Sn₄TeSeS₆ in C2, (1,1) superlattice; LDA (remark: doubtful); hole mass (harmonic mean over directions): 1.668 m_e
Ag₂GaAlSe₄ in I4̄; PBEsol; hole mass (harmonic mean over directions): 0.217 m_e
ZnCdTe2 in P3m1, 1 + 1 superlattice; PBEsol; hole mass (harmonic mean over directions): 0.152 m_e
SrMg2N2 in P-3m1; PBE; hole mass (harmonic mean over directions): 0.471 m_e
Pb₂SSe in P3m1; PBE; hole mass (harmonic mean over directions): 0.401 m_e
AlGaAs₂ in P3m1, (2,2) superlattice; PBEsol; hole mass (harmonic mean over directions): 0.164 m_e
orthorhombic perovskite BaTiO₃; PBEsol (remark: doubtful); hole mass (harmonic mean over directions): 1.155 m_e
HgAl2S4 in I-4; PBEsol (remark: doubtful); hole mass (harmonic mean over directions): 0.511 m_e